Computed values

We ran strained cells' levels (r²SCAN, without spin-orbit coupling) on monoclinic Se₅S (C2) (temperature: 600, bands: hse06, carriers: holes, doping: 19) and found that its hole deformation potential is 1.9 eV.
We ran r2SCAN meta-GGA on CsCuSiS4 (I4/mcm) and found that its shear modulus of elasticity is 5 GPa and its tensile modulus is 13 GPa.
When Mg3VS4 (P-6m2) is calculated with Boltzmann equation in r²SCAN+rVV10, the proportion of κ_L due to wave-like phonon tunnelling at 300 K (Boltzmann equation, r2SCAN) is 9.00 % and the mean phonon Γ/ω at 300 K (r2SCAN BTE) is 1.00 %.
We ran an independent-particle absorption spectrum (r²SCAN, shifted to HSE06's gap) on hexagonal ordered WTe₀.₄Se₀.₄S₁.₂ (P-6) and found that its calculated absorption onset relative to the band gap is 0.15 eV, its Δn at 589 nm is 0.881 and its index of refraction at 589 nm is 4.05.
We ran r²SCAN+rVV10 on MgTi4S7 (P-3m1) (remark: the magnetic order is undecided) and found that its magnetic moment per atom is 0.00 μB per atom.
We ran r2SCAN meta-GGA on La2AlBr3 (P-3m1) and found that its D_calc is 4.50 g/cm³, its energy relative to competing phases is 76 meV per atom, its atomization energy per atom is 4.23 eV/atom and its N(E_F) is 0.58 per eV per atom.
When cubic PbSr₃O₄ (I-43m) is calculated with r2SCAN meta-GGA, the cell volume per atom is 17.5 Å^3/atom.
When IrBe2Al (Fm-3m) is calculated with r2SCAN meta-GGA, the enthalpy of formation is -0.43 eV/atom.